{"compound": "AlBNP", "space_group": "P3m1, no. 156", "system": "(0001) in-plane biaxial strain of -2%", "method": "PBE", "remark": "without LO-TO splitting", "highest phonon wavenumber at q = 0 (without LO–TO splitting) [cm-1]": 845}
{"compound": "Pt2CoNi2Al5", "space_group": "C2/m", "system": "+1.6% uniaxial strain along [010]", "method": "PBEsol", "electronic density of states near the Fermi level (within about 0.2 eV) [states/eV per atom]": 0.431, "E_strained − E_unstrained [meV atom⁻¹]": 1.668, "applied uniaxial stress (σ > 0 for tension) [GPa]": 2.662}
{"compound": "SnSiO4", "space_group": "P-6m2, no. 187", "system": "lattice fixed to that of GeSiO4", "method": "r2SCAN", "theoretical minimum direct band gap [eV]": 4.726}
{"compound": "ZnPbSSe", "space_group": "P3m1, no. 156", "method": "GLLB-SC", "electron effective mass [m_e]": 0.15}